crystal; system; theory; remark; result
bare Ru(0001); reaction MoO2Cl2 → MoOCl* + O* + Cl* (in which further bonds part too), 1.01 nm² cell, gas at 10 Pa; transition-state theory on optB88-vdW//r2SCAN+rVV10; "r2SCAN+rVV10 missed its lab check on sticking probabilities; a higher saddle may lie on the way; other bonds change too; the adsorbed molecule has a nearly broken bond; the product can fall back, so it assumes a further step that takes 1 s; the saddle may be that of another motion; with estimated vibrations"; "log10 of the net rate per site in s⁻¹, ignoring competing reactions (150 °C) 0.7; log10 of the net rate per site in s⁻¹, ignoring competing reactions (250 °C) 0.6; log10 of the net rate per site in s⁻¹, ignoring competing reactions (350 °C) 0.5; log10 of the net rate per site in s⁻¹, ignoring competing reactions (450 °C) 0.5"
a-HfO2 (6.7 OH/nm²); "reaction Hf(NMe2)4 → HfC8H24N4(H)* (in which the surface's O-H bond parts, with what it took from the surface in brackets; Hf(NMe2)4 = tetrakis(dimethylamido)hafnium) at a full inhibitor layer of methoxytrimethylsilane (bound by SiMe3(OMe) + H* → SiC3H9* + CH4O; 2.5 per nm²), less one molecule per cell,, supercell area 1.19 nm², p_gas = 10 Pa"; transition-state theory on ωB97M-V//r2SCAN+rVV10; "not checked against measurements; from a constrained structure, not a true saddle; one patch of a glass that a learned potential made; the product can fall back, so it assumes a further step that takes 1 s; with estimated vibrations"; "log10 of the net rate per site in s⁻¹, ignoring competing reactions (150 °C) -4.8; log10 of the net rate per site in s⁻¹, ignoring competing reactions (250 °C) -7.8; log10 of the net rate per site in s⁻¹, ignoring competing reactions (350 °C) -9.9"
bare W(110); "reaction HfCl4 → HfCl3* + Cl* at a full inhibitor layer of butylamine (bound by BuNH2 → C4H10N* + ½ H2; 6.1 per nm²), 1.48 nm² cell, gas at 10 Pa"; transition-state theory on optB88-vdW//r2SCAN+rVV10; "not checked against measurements; a higher saddle may lie on the way; from a constrained structure, not a true saddle; the product can fall back, so it assumes a further step that takes 1 s; the top may be a constrained point on the way into the layer; with estimated vibrations"; "log10 of the net rate per site in s⁻¹, ignoring competing reactions (150 °C) -37.6; log10 of the net rate per site in s⁻¹, ignoring competing reactions (250 °C) -32.5; log10 of the net rate per site in s⁻¹, ignoring competing reactions (350 °C) -29.5"
a-Al2O3 (7.2 OH/nm²); "reaction O-[C4H12NSi]* + Ru(EtCp)2 → O-Ru(EtCp)* + [C4H12NSi]EtCp (Ru(EtCp)2 = bis(ethylcyclopentadienyl)ruthenium) at a full inhibitor layer of bis(dimethylamino)dimethylsilane (bound by SiMe2(NMe2)2 + H* → SiC4H12N* + C2H7N; 1.8 per nm²), less one molecule per cell,, supercell area 1.11 nm², p_gas = 10 Pa"; transition-state theory on HSE06-D3(BJ)//r2SCAN+rVV10; "not checked against measurements; a higher saddle may lie on the way; from a constrained structure, not a true saddle; one patch of a glass that a learned potential made; the slab has a lower form; with estimated vibrations"; "log10 of the net rate per site in s⁻¹, ignoring competing reactions (150 °C) -43.1; log10 of the net rate per site in s⁻¹, ignoring competing reactions (250 °C) -34.3; log10 of the net rate per site in s⁻¹, ignoring competing reactions (350 °C) -29.0"
a-SiO2 (4.1 OH/nm²); "reaction O-[C3H9Si]* + ZrCl4 → O-ZrCl3* + [C3H9Si]Cl at a full inhibitor layer of (dimethylamino)trimethylsilane (bound by SiMe3(NMe2) + H* → SiC3H9* + C2H7N; 2.8 per nm²), supercell area 1.45 nm², p_gas = 10 Pa"; transition-state theory on HSE06-D3(BJ)//r2SCAN+rVV10; "not checked against measurements; one patch of a glass that a learned potential made; the slab has a lower form; with estimated vibrations"; "log10 of the net rate per site in s⁻¹, ignoring competing reactions (150 °C) -14.6; log10 of the net rate per site in s⁻¹, ignoring competing reactions (250 °C) -12.1; log10 of the net rate per site in s⁻¹, ignoring competing reactions (350 °C) -10.4"
amorphous TiO2 with 4.1 OH per nm²; "reaction [C6H6N]* + TiCl4 → Cl* + [C6H6N]TiCl3 at a full inhibitor layer of aniline (bound by aniline + OH* → C6H6N* + H2O; 2.7 per nm²), 1.46 nm² cell, gas at 10 Pa"; transition-state theory on optB88-vdW//r2SCAN+rVV10; "not checked against measurements; a lower path may exist; from a constrained structure, not a true saddle; in the adsorbed product the ligand only bridges to the surface; one patch of a glass that a learned potential made; the products lie above the transition state; the top may be a constrained point on the way into the layer; with estimated vibrations"; "log10 of the net rate per site in s⁻¹, ignoring competing reactions (150 °C) -7.0; log10 of the net rate per site in s⁻¹, ignoring competing reactions (250 °C) -2.2; log10 of the net rate per site in s⁻¹, ignoring competing reactions (350 °C) 0.9"
a-Si3N4 with 4.3 NH2/nm² and 4.3 NH/nm²; "reaction N-[C2H6ClSi]* + Hf(NMe2)4 → N-Hf(NMe2)3* + [C2H6ClSi]NMe2 (Hf(NMe2)4 = tetrakis(dimethylamido)hafnium) at a full inhibitor layer of dichlorodimethylsilane (bound by SiMe2Cl2 + H* → SiC2H6Cl* + HCl; 2.6 per nm²), supercell area 1.16 nm², p_gas = 10 Pa"; transition-state theory on optB88-vdW//r2SCAN+rVV10; "not checked against measurements; from a constrained structure, not a true saddle; its edge-sharing tetrahedra may be unusually reactive; one patch of a glass that a learned potential made; the final products' energy is unknown; the slab has a lower form; with estimated vibrations"; "log10 of the net rate per site in s⁻¹, ignoring competing reactions (150 °C) -51.6; log10 of the net rate per site in s⁻¹, ignoring competing reactions (250 °C) -43.0; log10 of the net rate per site in s⁻¹, ignoring competing reactions (350 °C) -37.2"
Cu2O(100) with a bridging OH density of 5.6 nm⁻², as a model of the native oxide on Cu; reaction O-H* + Ru(EtCp)(dmpd) → O-Ru(EtCp)* + Hdmpd (Ru(EtCp)(dmpd) = (2,4-dimethylpentadienyl)(ethylcyclopentadienyl)ruthenium), supercell area 1.43 nm², p_gas = 10 Pa; transition-state theory on HSE06-D3(BJ)//r2SCAN+rVV10; "r2SCAN+rVV10 missed its lab check on sticking probabilities; crowded by its periodic images; the saddle may be that of another motion"; "log10 of the net rate per site in s⁻¹, ignoring competing reactions (150 °C) -4.9; log10 of the net rate per site in s⁻¹, ignoring competing reactions (250 °C) -4.0; log10 of the net rate per site in s⁻¹, ignoring competing reactions (350 °C) -3.6; log10 of the net rate per site in s⁻¹, ignoring competing reactions (450 °C) -3.3"
bare TiN(100) surface; "reaction [C6H6N]* + WCl5 → Cl* + [C6H6N]WCl4 at a full inhibitor layer of aniline (bound by aniline → C6H6N* + ½ H2; 4.5 per nm²), supercell area 1.78 nm², p_gas = 10 Pa"; transition-state theory on optB88-vdW//r2SCAN+rVV10; "not checked against measurements; an inhibitor lifts off the surface, over an unknown barrier; from a constrained structure, not a true saddle; in the adsorbed product the ligand only bridges to the surface; its electronic state is in doubt; the adsorbed precursor is ionized, so this holds only at about one per cell; the separated products may be too high; with estimated vibrations"; "log10 of the net rate per site in s⁻¹, ignoring competing reactions (250 °C) 4.1; log10 of the net rate per site in s⁻¹, ignoring competing reactions (400 °C) 4.0; log10 of the net rate per site in s⁻¹, ignoring competing reactions (550 °C) 4.0"
bare Cu(111); "reaction Ru(tmm)(CO)3 → Ru(tmm)(CO)2* + CO* (Ru(tmm)(CO)3 = tricarbonyl(trimethylenemethane)ruthenium) at a full inhibitor layer of pyridine (bound by pyridine → C5H4N* + ½ H2; 4.7 per nm²), 1.48 nm² cell, gas at 10 Pa"; transition-state theory on rev-vdW-DF2//r2SCAN+rVV10; "not checked against measurements; a higher saddle may lie on the way; a surface atom is drawn up, over an unknown barrier; an unconfirmed saddle; the product can fall back, so it assumes a further step that takes 1 s; with estimated vibrations"; "log10 of the net rate per site in s⁻¹, ignoring competing reactions (150 °C) -34.2; log10 of the net rate per site in s⁻¹, ignoring competing reactions (250 °C) -30.2; log10 of the net rate per site in s⁻¹, ignoring competing reactions (350 °C) -27.4"
bare Mo(110); "reaction Hacac → C5H7O2* + H* (by C-H scission; Hacac = acetylacetone (enol)), 1.12 nm² cell, gas at 10 Pa"; transition-state theory on optB88-vdW//r2SCAN+rVV10; r2SCAN+rVV10 missed its lab check on sticking probabilities; "log10 of the net rate per site in s⁻¹, ignoring competing reactions (150 °C) 4.4; log10 of the net rate per site in s⁻¹, ignoring competing reactions (250 °C) 4.4; log10 of the net rate per site in s⁻¹, ignoring competing reactions (350 °C) 4.3; log10 of the net rate per site in s⁻¹, ignoring competing reactions (450 °C) 4.3"